compound & space group & system & method & remark & result \\
\hline
P$_4$SeS$_5$ & P1 & - & r2SCAN+D3(BJ) & - & mean atomic volume 23 A^3/atom \\
coesite (SiO$_2$) & C2/c & Si-site Re (site 2 of 2), 1/8 substitution & HSE06 hybrid DFT & doubtful & largest atomic spin magnetic moment 0.524 μB \\
ZnIn$_2$VO$_6$ & P1 & O-site Se (site 3 of 6), 1/18 substitution & DFT (PBEsol) & - & total magnetization of the cell 2.944 μB; largest atomic spin magnetic moment 1.044 μB \\
Hf3Zn3N & Fd-3m & Y substituting for Hf, 1 in 12 & PET-OMAD-S (machine-learned potential) & - & energy of substitution 0.3 eV \\